Computed values

When an Au_Ti center in rutile (TiO2) (charge -3, atom: O with 2 Ti at 1.86 Å and 1 Au at 2.09 Å, 2.1 Å from the defect) is calculated with PBEsol ΔSCF on r²SCAN geometries (remark: such values missed their lab check), the O 1s core-level shift (CLS) referenced to the ideal bulk crystal is 0.39 eV.

When an O atom (bonded to 1 H at 0.98 Å and 2 In at 2.15 to 2.18 Å; bonded to the added H; 5.6 Å into the amorphous In2O3 from the interface) at Al on In's site with added H (charge +3; 4.1 Å into the amorphous In2O3 from the interface) in a stack of amorphous HfO2 film on amorphous In2O3 is calculated with r²SCAN ΔSCF on HSE06 geometries (remark: atoms' shifts narrowly missed their lab check; one small model of the interface; includes a wider rearrangement of the stack), the O 1s binding energy shift relative to the average inside the defect-free amorphous In2O3 is 2.13 eV.